Compound, Method, Result
In0.8125Al0.1875As0.0625P0.9375/InP on InP(001), HSE06 + spin-orbit coupling, conduction band offset (InP relative to In0.8125Al0.1875As0.0625P0.9375) -0.221 eV; valence band offset (In0.8125Al0.1875As0.0625P0.9375 relative to InP) -0.0241 eV; calculated band gap of In0.8125Al0.1875As0.0625P0.9375 1.63 eV; calculated band gap of InP 1.38 eV
"Zn0.375Mg0.625S0.75Se0.25/Zn0.8125Mg0.1875S0.625Se0.125Te0.25 heterostructure, pseudomorphic on GaAs(001)", HSE06 + spin-orbit coupling, conduction band offset (Zn0.8125Mg0.1875S0.625Se0.125Te0.25 relative to Zn0.375Mg0.625S0.75Se0.25) -0.193 eV; valence band offset (Zn0.375Mg0.625S0.75Se0.25 relative to Zn0.8125Mg0.1875S0.625Se0.125Te0.25) -1.01 eV; calculated band gap of Zn0.375Mg0.625S0.75Se0.25 3.52 eV; calculated band gap of Zn0.8125Mg0.1875S0.625Se0.125Te0.25 2.32 eV